First-principles data

LiBaAlSb2 in I-4m2, no. 119; MACE-MPA-0 (machine-learned potential); bulk modulus B_0 33 GPa
NaCuAl2Se4 in I-4, no. 82; PET-MAD-S 1.6+D3(BJ) (machine-learned potential); bulk modulus B_0 54 GPa
ZrTi2N3 in P4/nmm, no. 129; PET-OMat-S (machine-learned potential); bulk modulus B_0 244 GPa
BaHfBi2O8 in C2/m; MACE-MPA-0 (machine-learned potential); bulk modulus B_0 50 GPa